cubic Br1 Mo1 S1 in F4̄3m, no. 216 / GLLB-SC / calculated GLLB-SC direct–fundamental gap difference: 0.00 eV
tetragonal Cs1 Cu1 O1 in I4/mmm, no. 139 / GLLB-SC / calculated GLLB-SC direct–fundamental gap difference: 0.00 eV